Simulation summary

Formula; Space group; Case; Theory; Result
NaYO2; P63/mmc; uniaxial strain ∥ [11-20]: +2%; DFT-PBEsol; ε(0) 15.7
Au2AgAl; R-3m; -; DFT-PBEsol; "a 2.993 Å; length of lattice vector c 25.75 Å; crystallographic density D_x 13.19 g/cm³; mean NN distance 2.692 Å"